When interstitial H in amorphous InGaZnO4 of low density (5.53 g/cm³) (168-atom sample no. 1, Fermi level at the conduction band minimum, against ½H2) is calculated with HISS (remark: a learned potential made the glass; not checked against measurements; includes a lasting rearrangement of the glass), the formation energy at the energetically preferred site for a hydroxyl beside a pair of trapped electrons, net charge -1 is -0.40 eV.